DFT results

WNi₆Zn in P4/mmm, tetragonal, (001) biaxial strain, ε = +2%
functional: HSE06
cell volume per atom: 11.5 A^3/atom

RbSr₂Ca₃ in P4/mmm, tetragonal
functional: PET-MAD-S 1.6 (machine-learned potential)
elastic modulus C44: 7.10 GPa
Poisson's ratio νH in the Hill approximation: 0.222
longitudinal wave velocity of the polycrystalline aggregate: 3.056 km s⁻¹
transverse elastic wave velocity in the polycrystal: 1.826 km s⁻¹
Debye temperature from elastic constants: 160.4 K